formula  space group  case  method  remark  result
hexagonal magnesium manganese gallium arsenide (MgMn6Ga3As3)  P-6m2  -  PET-OMat-S (machine-learned potential)  -  compression modulus 120 GPa
CdZnO2  P4/mmm  -  rev-vdW-DF2  -  volumetric mass density 7.096 g/cc; ⟨dNN⟩ 2.122 Å; lattice parameter along the a axis 3.976 Å; c lattice constant 3.105 Å; mean distance d_avg of the 4 nearest atoms from the Zn site 1.988 Å
corundum-type vanadium sesquioxide  R-3c  without spin polarization  DFT (PBE)  doubtful  average DOS within approximately ±0.4 eV of the Fermi level 0.957 states/eV per atom
rhombohedral ZnSnO3 (zinc metastannate)  R3c  -  DFT (PBE)  -  formation enthalpy -1.5 eV per atom
NiAg  P-6m2  -  DFT (PBEsol)  -  cell volume per atom 14 A^3/atom
trigonal Ga6N5P  P3m1  -  PET-OMat-S (machine-learned potential)  -  lowest q = 0 optical phonon frequency ν_opt (minus sign if imaginary) 60.97 cm⁻¹
CdZn3SeSTe2  Cm  -  DFT-LDA  -  formation enthalpy -0.4 eV per atom
monoclinic titanium chromium silicide (TiCrSi4)  P2  -  DFT (PBE)  -  cell volume per atom 13 A^3/atom